Computed values

With r2SCAN, we obtain for CaLaIrGe2 (space group C2/m) an interband ε2 (3 eV) of 11 and an interband ε2 (5 eV) of 8.1. With r2SCAN, we obtain for CsCl-type TmZn an interband ε2 (3 eV) of 14 and an interband ε2 (5 eV) of 5.1. Calculations on tetragonal Ca₂PdCu₃Ge₄ (space group P-4m2) with r2SCAN yield an interband ε2 (3 eV) of 7.2 and an interband ε2 (5 eV) of 7.8. Calculations on orthorhombic YMgSi₃ (space group Cmcm) with r2SCAN yield an interband ε2 (0.5 eV) of 101, an interband ε2 (0.75 eV) of 49, an interband ε2 (1 eV) of 39, an interband ε2 (1.25 eV) of 34, an interband ε2 (1.5 eV) of 29 and an interband ε2 (2 eV) of 19. With r2SCAN, we obtain for tetragonal SmPd₂As₂ (space group I4/mmm) an interband ε2 (0.5 eV) of 39, an interband ε2 (0.75 eV) of 39, an interband ε2 (1 eV) of 34, an interband ε2 (1.25 eV) of 26, an interband ε2 (1.5 eV) of 19 and an interband ε2 (2 eV) of 13. With r2SCAN+rVV10, we obtain for rhombohedral La₅Y₃Se₈ (space group R-3m) an interband ε2 (3 eV) of 1.4 and an interband ε2 (5 eV) of 6.4. Calculations on orthorhombic Y₂NiAu (space group Amm2) with r2SCAN yield an interband ε2 (0.5 eV) of 50, an interband ε2 (0.75 eV) of 58, an interband ε2 (1 eV) of 32, an interband ε2 (1.25 eV) of 25, an interband ε2 (1.5 eV) of 20 and an interband ε2 (2 eV) of 17. With r2SCAN, we obtain for hexagonal LaZrZn₄ (space group P6/mmm) an interband ε2 (0.5 eV) of 44, an interband ε2 (0.75 eV) of 27, an interband ε2 (1 eV) of 22, an interband ε2 (1.25 eV) of 23, an interband ε2 (1.5 eV) of 23 and an interband ε2 (2 eV) of 17. With r2SCAN+rVV10, we obtain for tetragonal MnGeON (space group P4/nmm) an interband ε2 (3 eV) of 7.6 and an interband ε2 (5 eV) of 5.4. With r2SCAN, we obtain for orthorhombic ScNi₂Ge (space group Cmcm) an interband ε2 (3 eV) of 16 and an interband ε2 (5 eV) of 7.5. With r2SCAN, we obtain for tetragonal HfPd₆Cu (space group P4/mmm) an interband ε2 (0.5 eV) of 47, an interband ε2 (0.75 eV) of 41, an interband ε2 (1 eV) of 44, an interband ε2 (1.25 eV) of 23, an interband ε2 (1.5 eV) of 17 and an interband ε2 (2 eV) of 20. Calculations on tetragonal AmOI (space group P4/nmm) with r2SCAN+rVV10 yield an interband ε2 (3 eV) of 0.14 and an interband ε2 (5 eV) of 5.3. Calculations on monoclinic Pd₇ZnBi₂As₂ (space group C2/m) with r2SCAN yield an interband ε2 (0.5 eV) of 78, an interband ε2 (0.75 eV) of 51, an interband ε2 (1 eV) of 50, an interband ε2 (1.25 eV) of 51, an interband ε2 (1.5 eV) of 38 and an interband ε2 (2 eV) of 20. With r2SCAN, we obtain for orthorhombic Pd₂AgAu₃ (space group Fddd) an interband ε2 (3 eV) of 10 and an interband ε2 (5 eV) of 4.8. With r2SCAN, we obtain for orthorhombic ordered Sr₀.₅Ca₀.₅Zn₅ (space group Pmmm) an interband ε2 (0.5 eV) of 109, an interband ε2 (0.75 eV) of 26, an interband ε2 (1 eV) of 14, an interband ε2 (1.25 eV) of 15, an interband ε2 (1.5 eV) of 18 and an interband ε2 (2 eV) of 25. Calculations on orthorhombic Tm₃Ru₂Ge₃ (space group Cmcm) with r2SCAN yield an interband ε2 (0.5 eV) of 18, an interband ε2 (0.75 eV) of 22, an interband ε2 (1 eV) of 32, an interband ε2 (1.25 eV) of 27, an interband ε2 (1.5 eV) of 23 and an interband ε2 (2 eV) of 14. Calculations on W2Ni5Ir2 (space group P-1) with r2SCAN yield an interband ε2 (3 eV) of 26 and an interband ε2 (5 eV) of 9.2. With r2SCAN+rVV10, we obtain for hexagonal CaLaAu₂Sb₂ (space group P6₃/mmc) an interband ε2 (3 eV) of 14 and an interband ε2 (5 eV) of 8.9. With r2SCAN, we obtain for Hf2GaGe3 (space group Amm2) an interband ε2 (0.5 eV) of 46, an interband ε2 (0.75 eV) of 31, an interband ε2 (1 eV) of 25, an interband ε2 (1.25 eV) of 24, an interband ε2 (1.5 eV) of 29 and an interband ε2 (2 eV) of 25. With r2SCAN, we obtain for tetragonal Ca₂YAu₂ (space group P4/mbm) an interband ε2 (0.5 eV) of 60, an interband ε2 (0.75 eV) of 46, an interband ε2 (1 eV) of 37, an interband ε2 (1.25 eV) of 31, an interband ε2 (1.5 eV) of 27 and an interband ε2 (2 eV) of 13. With r2SCAN, we obtain for HfTa2Ga2 (space group P4/mbm) an interband ε2 (0.5 eV) of 32, an interband ε2 (0.75 eV) of 26, an interband ε2 (1 eV) of 22, an interband ε2 (1.25 eV) of 21, an interband ε2 (1.5 eV) of 20 and an interband ε2 (2 eV) of 15. Calculations on trigonal Ni₂SnTe₃ (space group P-3m1) with r2SCAN+rVV10 yield an interband ε2 (3 eV) of 12 and an interband ε2 (5 eV) of 6.1. With r2SCAN, we obtain for tetragonal MgNiGe₂ (space group P4/nmm) an interband ε2 (3 eV) of 17 and an interband ε2 (5 eV) of 10. Calculations on monoclinic Tm₂Al₃Si₂ (space group C2/m) with r2SCAN yield an interband ε2 (0.5 eV) of 35, an interband ε2 (0.75 eV) of 33, an interband ε2 (1 eV) of 32, an interband ε2 (1.25 eV) of 30, an interband ε2 (1.5 eV) of 30 and an interband ε2 (2 eV) of 29.